According to rev-vdW-DF2, atomic O adsorbed on Ru(0001) precovered with 1.3 dmpd per nm² (1.59 nm² cell, dmpd: 2,4-dimethylpentadienyl) has a Bader charge on the adsorbate (net) of -0.88 e, a change in surface work function after adsorption of 0.01 eV and an ω<sub>max</sub> of the adsorbate (harmonic) of 469 1/cm.